Computed values

- NaBH3 in C2/c: r²SCAN mass density 1.29 g/cc, energy above the convex hull of competing phases 11 meV/atom, cohesive energy 3.21 eV atom⁻¹
- Y<sub>2</sub>BiO<sub>2</sub> in I4/mmm, No. 139, (001) surface plane: r²SCAN vacuum work function 5.34 eV
- TiVCo<sub>2</sub>As<sub>2</sub> in P-4m2, No. 115: r²SCAN mass density 7.16 g/cc, cohesive energy 4.70 eV atom⁻¹, density of states at the Fermi level 0.301 per eV per atom
- KBaCa<sub>2</sub>Sb<sub>2</sub>F in P4/nmm, No. 129: r²SCAN mass density 3.69 g/cc, energy above the convex hull of competing phases 73 meV/atom, cohesive energy 3.60 eV atom⁻¹
- AcGaSi in Pmma, No. 51: r²SCAN mass density 7.34 g/cc, cohesive energy 4.39 eV atom⁻¹, density of states at the Fermi level 0.279 per eV per atom
- PrRhGe in P4/nmm: r²SCAN mass density 8.25 g/cc, energy above the convex hull of competing phases 26 meV/atom, density of states at the Fermi level 0.52 per eV per atom
- ThUAl<sub>6</sub> in P-6m2, No. 187: GGA-PBE mean atomic volume 20.4 Å^3/atom
- NaNO2 in Imm2: r²SCAN heat of formation -0.93 eV atom⁻¹; vs experimental value: formation enthalpy = -359 kJ/mol (rhombic, 298 K)
- PoO<sub>2</sub> (polonium dioxide) in Fm-3m, No. 225, (110) surface plane: r2SCAN+rVV10 (remark: perhaps lowered by a distortion) specific surface energy 0.81 J/m^2
- LaPtSi in I41md: r²SCAN calculated bandgap energy 0.00 eV; vs experimental value: band gap = 0 eV (tI12, a metal, no gap)
- antiperovskite Sr3SnO in Pm-3m, (211) surface: GGA-PBE specific surface energy 0.68 J/m^2
- CaCeBi<sub>2</sub>O<sub>6</sub> in P-1, No. 2: r²SCAN heat of formation -2.34 eV atom⁻¹
- Ac<sub>2</sub>Th<sub>5</sub>Ni<sub>12</sub> in P6/mmm, No. 191: r2SCAN+rVV10 mass density 10.08 g/cc, cohesive energy 5.49 eV atom⁻¹, density of states at the Fermi level 0.975 per eV per atom
- Ti<sub>2</sub>Ta<sub>2</sub>Hg<sub>2</sub>C<sub>3</sub> in P-3m1, No. 164: HSE calculated bandgap energy 0.00 eV
- CdBeAl2Se5 in P1, neutral Cd vacancy, Cd-rich: r2SCAN+rVV10 ΔE<sub>f</sub> 3.38 eV
- Ca<sub>3</sub>S<sub>2</sub>F<sub>2</sub> in R-3m, No. 166: r²SCAN mass density 2.79 g/cc, cohesive energy 5.19 eV atom⁻¹